We ran GGA-PBEsol on the neutral gadolinium vacancy in MgGd₃AlS₇ (space group P6₃, #173) (24-atom cell) and found that its mean outward shift of the defect site's first shell of neighbours is 0.113 Å and its largest shift of a host atom is 0.348 Å.
When the (100) surface plane of Zn₂Ga₂Al₃ (space group C2/m, #12) (17.1 Å film) is calculated with r²SCAN, the surface energy is 0.78 J/m2.
We ran PET-OMat-S (machine-learned potential) on Lu₂Sc₂HfN₄ (space group Cm, #8) and found that its bulk modulus is 157 GPa.
We ran WC on W substituting for V in CaV2O6 (space group C2/m) (1 in 6) (remark: doubtful: it includes the strain energy of another functional's geometry) and found that its substitution energy is 1.47 eV.
When the (010) surface of HfGeN2O (space group Cc) (9.3 Å film) is calculated with SG4 (remark: doubtful: it includes the strain energy of another functional's geometry), the surface energy is 1.40 J/m2.
We ran GGA-PBEsol on MnFeNi₆ (space group P4/mmm, #123) and found that its elastic constant C13 is 165.6 GPa, its elastic constant C33 is 299.6 GPa, its elastic constant C44 is 148.8 GPa, its largest spin moment on one atom is 3.164 μB and its Poisson's ratio (Hill average) is 0.281.
We ran AM05 on the (11-20) surface of HgIn4As4Se (space group R3m) (4.3 Å film) and found that its ionization energy is 5.17 eV.
We ran GGA-PBEsol on the (010) surface of La2FeCoCGe2 (space group Cm) (6.0 Å film) and found that its density of states within about 0.2 eV of the Fermi level is 0.877 states/eV per atom.
We ran HSE on Mn substituting for W in WGa4 (space group Im-3m) (1 in 5) and found that its computed gap between filled and empty levels is 0.000 eV.
We ran GGA-PBEsol on the (010) surface plane of Sr₂Ir₂CuSi₃ (space group Amm2, #38) (10.5 Å film) and found that its surface energy is 1.38 J/m2.
When O substituting for F (next to 2 Ni and 1 Zn) in SrNi2ZnF8 (space group Cmmm) (1 in 32) is calculated with r²SCAN, the substitution energy is 2.79 eV.
When the (010) surface plane of SrPt₂InSb (space group P2₁/m, #11) (6.8 Å film) is calculated with GGA-PBEsol, the surface energy is 0.94 J/m2.
When the (112̄0) surface plane of In₂Ga₂N₃As (space group P3m1, #156) (5.3 Å film) is calculated with r²SCAN, the electron affinity is 4.63 eV.
Experiment gives undoped H6PNO4 (I-42d) an optical gap of 6.8 eV (approximate one-photon absorption edge). We ran HSE on an antimony atom occupying a phosphorus lattice site in ADP (H₆PNO₄) (space group I4̄2d, #122) (1 in 4) and found that its computed widest gap near the Fermi level is 5.463 eV and its computed gap between filled and empty levels is 5.463 eV.
We ran GGA-PBEsol on the (100) surface plane of Pd₈Au₂Te (space group C2/m, #12) (20.6 Å film) and found that its density of states within about 0.2 eV of the Fermi level is 0.849 states/eV per atom.
We ran vdW-DF3-opt2 on the (101) surface plane of YCu₄Al₂ (space group I4/mmm, #139) (4.0 Å film) and found that its work function is 4.81 eV.
When SnGeSi14C4 (space group Pm) is calculated with PET-OMat-S (machine-learned potential), the volume is 17.0 Å³/atom.
We ran BEEF-vdW on the (101) surface plane of ThCr2Si2-type NdCo₂P₂ (7.1 Å film) and found that its density of states within about 0.2 eV of the Fermi level is 3.345 states/eV per atom, its spin polarisation near the Fermi level is 87.22 % and its largest spin moment on one atom is 3.224 μB.
We ran HSE on the (010) surface plane of Zr₆IrCu₅ (space group Cmmm, #65) (20.4 Å film) (remark: doubtful: it includes the strain energy of another functional's geometry) and found that its surface energy is 1.74 J/m2.
When Pb3O4 (P42/mbc) is measured, the band gap is 2.1 eV (n-type). When Se substituting for O (4-fold site) in Pb3O4 (space group Pbam) (1 in 16) is calculated with HSE, the computed widest gap near the Fermi level is 2.035 eV and the computed gap between filled and empty levels is 2.035 eV.
We ran HLE17 on Ta₅C₂N₃ (space group P6̄m2, #187) and found that its density of states within about 0.4 eV of the Fermi level is 0.457 states/eV per atom.
When Ruddlesden-Popper Ba₂ZrO₄ is calculated with HSEsol, the computed widest gap near the Fermi level is 4.549 eV and the computed gap between filled and empty levels is 4.549 eV.
When SnPb3Se2Te2 (space group Fmm2) is calculated with r²SCAN, the mean distance from Sn to its 6 nearest neighbours is 3.198 Å.
We ran HISS on a gallium atom occupying an aluminum lattice site in ZrRhAl₂ (space group P4/mmm, #123) (1 in 16) and found that its density of states within about 0.4 eV of the Fermi level is 0.416 states/eV per atom.
When Sc5NO5 (space group C2/m) is calculated with r²SCAN, the density of states within about 0.4 eV of the Fermi level is 0.245 states/eV per atom.
We ran r2SCAN+rVV10 on the (112̄0) surface plane of LaNiCuGa (space group R3m, #160) (4.2 Å film) and found that its surface energy is 1.48 J/m2.
We ran r2SCAN+D3(BJ)+SOC on a bismuth atom occupying a tellurium lattice site (next to 1 Hg and 3 Zn) in HgZnSTe (space group P2, #3) (1 in 6) (remark: doubtful: it includes the strain energy of another functional's geometry) and found that its substitution energy is 1.64 eV.
We ran HSE on the (001) surface plane of Tl₂HgSiTe₄ (space group I4̄2m, #121) (10.5 Å film) (remark: doubtful: it includes the strain energy of another functional's geometry) and found that its surface energy is 0.55 J/m2.
Experimentally, undoped TiO2 (anatase, I41/amd) has a band gap of 3.18 eV. We ran TASK on an antimony atom occupying a titanium lattice site in ramsdellite TiO₂ (space group Pnma, #62) (6.25% Sb) and found that its computed widest gap near the Fermi level is 3.305 eV and its computed gap between filled and empty levels is 0.076 eV.
When the neutral chromium vacancy in Ca₃CrN₃ (space group Cmcm, #63) (28-atom cell) is calculated with LDA, the density of states within about 0.4 eV of the Fermi level is 0.211 states/eV per atom, the net spin moment of the cell is 0.000 μB and the largest spin moment on one atom is 0.000 μB.
When MgAl11N8As4 (space group P3m1) (middle pair) is calculated with HSE12s, the density of states within about 0.4 eV of the Fermi level is 0.069 states/eV per atom.
When ordered Ge₂.₅Si₁.₅C (space group Imm2, #44) is calculated with HISS, the computed band gap is 0.00 eV.